Computed values

N (space group P-1, No. 2), [010] axis strained uniaxially by -1.5% by GAM -> electron band mass 1.36 mₑ